{"compound": "m-HfO₂", "system": "substitutional S on the O site, defect charge 0, O site with CN = 3, host d(O–Hf) = 2.04–2.14 Å", "method": "r2SCAN meta-GGA", "QTAIM charge of a single Hf atom 3.4 Å away from the defect centre [e]": 2.65, "QTAIM charge of a single O atom 3.9 Å away from the defect centre [e]": -1.34, "QTAIM charge of a single O atom 4.0 Å away from the defect centre [e]": -1.35, "mean Bader charge per atom for 2 O atoms lying 4.3 Å from the defect center [e]": -1.34}
{"compound": "hafnium zirconium oxide HfZrO₄", "space_group": "Pc", "system": "pair made of substitutional W on the Hf site and the O self-interstitial, polar orthorhombic polymorph, (001) planes occupied alternately by hafnium and zirconium, defect of net charge 0 at the oxygen position 2.04 to 2.13 Å from 2 Hf and 2.17 Å from 1 Zr", "method": "r2SCAN meta-GGA", "QTAIM charge of a single Hf atom 4.2 Å away from the defect centre [e]": 2.64}
{"compound": "α-cristobalite SiO₂(101) with 4.9 Q³ silanols/nm²", "system": "Hf atom (in C2H7HfO3Zn; bonded to 3 O, and to 2 O of the surface) of the adsorbed product of the step Hf-O-H* + ZnEt2 → Hf-O-ZnEt* + C2H6 (earlier: HfCl4 binds at O-H and loses Cl as HCl, then H2O replaces the grafted group's Cl with OH, releasing HCl (three times)), surface coverage 0.61 nm⁻²", "method": "r2SCAN on r2SCAN+rVV10 geometries", "remark": "the product may have lower forms", "initial-state Bader charge of Hf (no core hole) [e]": 2.60, "QTAIM charge of Hf in the presence of the core hole, including the hole's charge [e]": 2.76, "core-hole-induced increase in the adsorbate's Bader electron count (overestimates CT)": 0.32}